DFT results

## Pd5In3 on 6H-SiC(0001)
r2SCAN meta-GGA results
interface energy: 1.35 J/m²

## LaZn/gallium nitride (000-1) interface
r2SCAN meta-GGA results
interface energy: -0.24 J/m²